Calculated properties

| compound | symmetry | system | functional | remark | electronic DOS in a window of about ±0.2 eV centered on the Fermi energy [states/eV per atom] |
|---|---|---|---|---|---|
| (110) Ta5Pd surface | P4/mmm | thickness t = 9.3 Å | LDA | - | 1.049 |
| (10-11) Ti2Au2C surface | R-3m | thickness t = 7.9 Å | HSE | doubtful | 0.495 |
| GeSi3C3Sn | Amm2 | (010) surface, 17.2 Å film | LDA | doubtful | 0.222 |
| (100) CaFeC surface | P4/nmm | thickness t = 12.0 Å | GGA-PBEsol | - | 0.568 |